Calculated properties

| crystal | space group | method | result |
|---|---|---|---|
| Y2NiAl7 | I4_1md, no. 109 | r2SCAN meta-GGA | Y 4d partial density of states at the Fermi level per eV per Y atom 0.40; Ni 3d partial density of states at the Fermi level per eV per Ni atom 0.17; Al 3p partial density of states at the Fermi level per eV per Al atom 0.14 |
| Ba3Ca2Mg7 | R-3m, no. 166 | r2SCAN meta-GGA | Ba 5d partial density of states at the Fermi level per eV per Ba atom 1.63; Ca 3d partial density of states at the Fermi level per eV per Ca atom 0.89 |
| Ti6CoIr5 | Cmmm, no. 65 | r2SCAN meta-GGA | Ti 3d partial density of states at the Fermi level per eV per Ti atom 1.08; Co 3d partial density of states at the Fermi level per eV per Co atom 0.22; Ir 5d partial density of states at the Fermi level per eV per Ir atom 0.31 |
| titanium disilicide (TiSi2) | Pnma, no. 62 | r2SCAN meta-GGA | Ti 3d partial density of states at the Fermi level per eV per Ti atom 0.34; Si 3p partial density of states at the Fermi level per eV per Si atom 0.047 |
| V2CoIr9 | P4/mmm, no. 123 | r2SCAN meta-GGA | V 3d partial density of states at the Fermi level per eV per V atom 0.56; Co 3d partial density of states at the Fermi level per eV per Co atom 0.90; Ir 5d partial density of states at the Fermi level per eV per Ir atom 0.53 |
| V3F10 | Pmma, no. 51 | r²SCAN+U | V 3d partial density of states at the Fermi level per eV per V atom 0.86; F 2p partial density of states at the Fermi level per eV per F atom 0.072 |
| Na3U2HfN6 | C2/m, no. 12 | r2SCAN meta-GGA | U 6d partial density of states at the Fermi level per eV per U atom 0.002; U 5f partial density of states at the Fermi level per eV per U atom 0.70; Hf 5d partial density of states at the Fermi level per eV per Hf atom 0.016; N 2p partial density of states at the Fermi level per eV per N atom 0.007 |
| Pd12AuB4 | Im-3, no. 204 | r2SCAN meta-GGA | Pd 4d partial density of states at the Fermi level per eV per Pd atom 0.28; Au 5d partial density of states at the Fermi level per eV per Au atom 0.20; B 2p partial density of states at the Fermi level per eV per B atom 0.27 |
| YIrAl | Pbcm | r2SCAN meta-GGA | Y 4d partial density of states at the Fermi level per eV per Y atom 0.67; Ir 5d partial density of states at the Fermi level per eV per Ir atom 0.30; Al 3p partial density of states at the Fermi level per eV per Al atom 0.44 |
| V12CrSi3 | Pmmm | r2SCAN meta-GGA | V 3d partial density of states at the Fermi level per eV per V atom 1.10; Cr 3d partial density of states at the Fermi level per eV per Cr atom 0.44; Si 3p partial density of states at the Fermi level per eV per Si atom 0.12 |
| NiCoTe2 | Ibam, no. 72 | r²SCAN+rVV10 | Ni 3d partial density of states at the Fermi level per eV per Ni atom 0.52; Co 3d partial density of states at the Fermi level per eV per Co atom 0.76; Te 5s partial density of states at the Fermi level per eV per Te atom 0.012; Te 5p partial density of states at the Fermi level per eV per Te atom 0.37 |
| YAgZn2 | Fm-3m, no. 225 | r2SCAN meta-GGA | Y 4d partial density of states at the Fermi level per eV per Y atom 0.84; Ag 4d partial density of states at the Fermi level per eV per Ag atom 0.079; Zn 3d partial density of states at the Fermi level per eV per Zn atom 0.007 |
| Ta4CoC2 | Cmcm, no. 63 | r2SCAN meta-GGA | Ta 5d partial density of states at the Fermi level per eV per Ta atom 0.59; Co 3d partial density of states at the Fermi level per eV per Co atom 0.86; C 2p partial density of states at the Fermi level per eV per C atom 0.098 |
| La2Ag2Zn3 | C2/m | r2SCAN meta-GGA | La 5d partial density of states at the Fermi level per eV per La atom 1.16; La 4f partial density of states at the Fermi level per eV per La atom 0.12; Ag 4d partial density of states at the Fermi level per eV per Ag atom 0.042; Zn 3d partial density of states at the Fermi level per eV per Zn atom 0.007 |
| Pr2WC2 | P4_2/mnm, no. 136 | r2SCAN meta-GGA | Pr 5d partial density of states at the Fermi level per eV per Pr atom 0.59; W 5d partial density of states at the Fermi level per eV per W atom 0.79; C 2p partial density of states at the Fermi level per eV per C atom 0.17 |
| TaNiB | Pnma, no. 62 | r2SCAN meta-GGA | Ta 5d partial density of states at the Fermi level per eV per Ta atom 0.11; Ni 3d partial density of states at the Fermi level per eV per Ni atom 0.080; B 2p partial density of states at the Fermi level per eV per B atom 0.036 |
| Sr4Bi3 | I-43d, no. 220 | r²SCAN+rVV10 | Sr 4d partial density of states at the Fermi level per eV per Sr atom 0.35; Bi 6s partial density of states at the Fermi level per eV per Bi atom 0.006; Bi 6p partial density of states at the Fermi level per eV per Bi atom 1.36 |
| ScPdZn | Cmcm | r2SCAN meta-GGA | Sc 3d partial density of states at the Fermi level per eV per Sc atom 0.87; Pd 4d partial density of states at the Fermi level per eV per Pd atom 0.11; Zn 3d partial density of states at the Fermi level per eV per Zn atom 0.009 |
| Hf2CoIn | C2/m, no. 12 | r2SCAN meta-GGA | Hf 5d partial density of states at the Fermi level per eV per Hf atom 0.75; Co 3d partial density of states at the Fermi level per eV per Co atom 0.80; In 5s partial density of states at the Fermi level per eV per In atom 0.053; In 5p partial density of states at the Fermi level per eV per In atom 0.41 |
| CuTi16S32 | R3m, no. 160 | r2SCAN meta-GGA | Cu 3d partial density of states at the Fermi level per eV per Cu atom 0.046; Ti 3d partial density of states at the Fermi level per eV per Ti atom 0.32; S 3p partial density of states at the Fermi level per eV per S atom 0.040 |
| Zr5Cu4Zn | P4/mmm, no. 123 | r2SCAN meta-GGA | Zr 4d partial density of states at the Fermi level per eV per Zr atom 0.85; Cu 3d partial density of states at the Fermi level per eV per Cu atom 0.11; Zn 3d partial density of states at the Fermi level per eV per Zn atom 0.010 |
| Ca2CuGe3 | Fmmm, no. 69 | r2SCAN meta-GGA | Ca 3d partial density of states at the Fermi level per eV per Ca atom 0.16; Cu 3d partial density of states at the Fermi level per eV per Cu atom 0.039; Ge 4s partial density of states at the Fermi level per eV per Ge atom 0.004; Ge 4p partial density of states at the Fermi level per eV per Ge atom 0.15 |
| Mg3In2Sn | P4/mmm, no. 123 | r2SCAN meta-GGA | In 5s partial density of states at the Fermi level per eV per In atom 0.090; In 5p partial density of states at the Fermi level per eV per In atom 0.40; Sn 5s partial density of states at the Fermi level per eV per Sn atom 0.080; Sn 5p partial density of states at the Fermi level per eV per Sn atom 0.47 |
| BaSr4Pd | C2/m, no. 12 | r2SCAN meta-GGA | Ba 5d partial density of states at the Fermi level per eV per Ba atom 0.91; Sr 4d partial density of states at the Fermi level per eV per Sr atom 0.52; Pd 4d partial density of states at the Fermi level per eV per Pd atom 0.071 |